Calculated properties

| Formula | Symmetry | Theory | net spin moment [μB/atom] |
|---|---|---|---|
| K2NiSb2 | Cmcm | r2SCAN+rVV10 | 0.0 |
| LaRuRhSi2 (lanthanum ruthenium rhodium silicide) | I-4m2 | r2SCAN+rVV10 | 0.0 |
| Y3SbTeSe2 | P4/mmm | r2SCAN+rVV10 | 0.0 |
| RbCdF3 (rubidium cadmium fluoride) | Cmmm | r2SCAN | 0.0 |
| chalcopyrite CuGaSe2 | I-42d | HSE06 | 0.0 |
| ThOsI (thorium osmium iodide) | P-3m1 | PBEsol | 0.0 |
| LiI | P63mc | r2SCAN | 0.0 |
| Y2BiSc3O9 | P63cm | r2SCAN | 0.0 |
| RbPd4H3 (rubidium palladium hydride) | P4/mmm | PBEsol | 0.0 |
| Ga2SnI4 (gallium tin iodide) | C2/m | r2SCAN+rVV10 | 0.0 |
| La2CeO4Se | P4/mmm | r2SCAN | 0.0 |
| Hf2TcCuSb2 (hafnium technetium copper antimonide) | P-4m2 | PBE | 0.0 |